Q: What does HSE06//r2SCAN+rVV10 give for the removal of one surface atom as SiBr2(g) on initially clean Si(111)-(2×2) adatom–rest-atom surface after adsorption of 5.2 Br atoms per nm² (lateral cell area of 1.53 nm²) (remark: not checked against measurements; a rebuilt layer, which a real surface needn't reach; an upper bound)?
A: The removal energy (at the easiest site found, with any ligands taken from the surface) is 2.84 eV.

Q: What does RPBE//r2SCAN+rVV10 give for the removal of one surface atom as AuCl3(g) on clean Au(100) surface after uptake of 17.8 Cl atoms/nm² (lateral cell area of 1.34 nm²) (remark: not checked against measurements; a lower structure may exist; a rebuilt layer, which a real surface needn't reach; an upper bound)?
A: The removal energy (at the easiest site found, with any ligands taken from the surface) is 0.26 eV.

Task: estimate the HSE06//r2SCAN+rVV10 result for the removal of one surface atom as GeO(g) on dimerized Ge(100)-(2×1) surface with one H per dimer atom, after 0.8 O/nm² are adsorbed (lateral cell area of 1.28 nm²) (remark: not checked against measurements; an upper bound).
Answer: removal energy (at the easiest site found, with any ligands taken from the surface) 3.70 eV

Q: What does HSE06//r2SCAN+rVV10 give for the removal of one surface atom as GaBr3(g) on initially bare (10-10)-oriented GaN after a surface uptake of 9.1 × 10¹⁴ HBr/cm² (lateral cell area of 0.99 nm²) (remark: not checked against measurements; a rebuilt layer, which a real surface needn't reach; an upper bound)?
A: The removal energy (at the easiest site found, with any ligands taken from the surface) is 0.11 eV.

Q: What does rev-vdW-DF2//r2SCAN+rVV10 give for the removal of one surface atom as GaF3(g) on initially bare GaAs(110), after adsorbing 17.7 F per nm² (1.35 nm² cell) (remark: not checked against measurements; a rebuilt layer, which a real surface needn't reach; an upper bound)?
A: The removal energy (at the easiest site found, with any ligands taken from the surface) is 2.67 eV.

Task: estimate the r2SCAN+rVV10 result for the removal of one surface atom as RhI4(g) on initially bare Rh(100), after adsorbing 13.9 I per nm² (1.15 nm² cell) (remark: not checked against measurements; a rebuilt layer, which a real surface needn't reach; an upper bound; r2SCAN+rVV10's magnetism here may be an artefact).
Answer: removal energy (at the easiest site found, with any ligands taken from the surface) 2.03 eV

Task: estimate the r2SCAN+rVV10 result for the removal of one surface atom as TiBr4(g) on surface obtained by adsorbing 7.0 HBr per nm² on the bare (001) face of anatase TiO2 (lateral cell area of 1.28 nm²) (remark: not checked against measurements; a rebuilt layer, which a real surface needn't reach; an upper bound; the starting surface has a lower form).
Answer: removal energy (at the easiest site found, with any ligands taken from the surface) 2.31 eV

Q: What does r2SCAN+rVV10 give for the removal of one surface atom as PBr3(g) on bare InP(110) following bromine adsorption, 16.3 × 10¹⁴ cm⁻² Br added (lateral cell area of 1.47 nm²) (remark: not checked against measurements; a lower structure may exist; a rebuilt layer, which a real surface needn't reach; an upper bound)?
A: The removal energy (at the easiest site found, with any ligands taken from the surface) is 0.74 eV.

Q: What does rev-vdW-DF2//r2SCAN+rVV10 give for the removal of one surface atom as H2O(g) on α-quartz SiO2(10-10) with 7.6 vicinal silanols per nm², after adsorbing 0.8 HF per nm² (lateral cell area of 1.31 nm²) (remark: not checked against measurements; an upper bound)?
A: The removal energy (at the easiest site found, with any ligands taken from the surface) is 0.61 eV.

Task: estimate the r2SCAN+rVV10 result for the removal of one surface atom as H2O(g) on tetragonal SrTiO3(001) surface with TiO2 termination, bare to begin with, plus 7.4 adsorbed HCl per nm² (lateral cell area of 1.21 nm²) (remark: not checked against measurements; a rebuilt layer, which a real surface needn't reach; an upper bound).
Answer: removal energy (at the easiest site found, with any ligands taken from the surface) 2.03 eV

Q: What does rev-vdW-DF2//r2SCAN+rVV10 give for the removal of one surface atom as CCl(g) on diamond(111), with one H on each top C atom, after replacing 4.6 H per nm² by Cl (lateral cell area of 0.88 nm²) (remark: not checked against measurements; an upper bound)?
A: The removal energy (at the easiest site found, with any ligands taken from the surface) is 9.89 eV.

Q: What does RPBE//r2SCAN+rVV10 give for the removal of one surface atom as ZrO2(g) on initially bare ZrN(100), after replacing 4.8 N per nm² by O (0.84 nm² cell) (remark: not checked against measurements; an upper bound; r2SCAN+rVV10's magnetism here may be an artefact)?
A: The removal energy (at the easiest site found, with any ligands taken from the surface) is 7.86 eV.

Q: What does r2SCAN+rVV10 give for the removal of one surface atom as SiF4(g) on HF-covered 4H-SiC(11-20) (11.2 HF per nm², starting from the bare surface) (lateral cell area of 1.07 nm²) (remark: not checked against measurements; a rebuilt layer, which a real surface needn't reach; an upper bound)?
A: The removal energy (at the easiest site found, with any ligands taken from the surface) is 2.98 eV.